Computed values

Task: estimate the HSE06 on r2SCAN geometries result for an O atom (bonded to 1 Ga and 3 Zn; 3.99 Å from the defect) at an O vacancy holding one H (charge +1; as H on metal; the missing O was bonded to 1 Ga and 3 Zn; nearest metals Ga at 1.8 Å, Zn at 2.3 Å, Zn at 2.4 Å, Zn at 2.5 Å and Zn at 3.6 Å) in a-Ga-Zn-O (cation ratio Ga:Zn = 1:2) (remark: such values missed their lab check; a learned potential made the glass; the sign means little, as η is near 1).
Answer: ¹⁷O quadrupolar coupling constant C_Q -3.47 MHz